DFT results

GW (G₀W₀@PBE) predicts that Al3 As2 Sb1 (I4̄m2) (+1.5% uniaxial strain along [001]) has a computed minimum direct band gap of 1.940 eV. DFT (r2SCAN) predicts that C1 Ge2 O6 (C2) has a computed minimum direct band gap of 4.059 eV. hybrid DFT (HSE06) predicts that hexagonal Na₃P (P6₃/mmc) has a computed minimum direct band gap of 1.110 eV. TASK predicts that As1 Mn1 Na1 (P4/nmm) (-1.2% biaxial strain in the (110) plane) has a computed minimum direct band gap of 1.812 eV.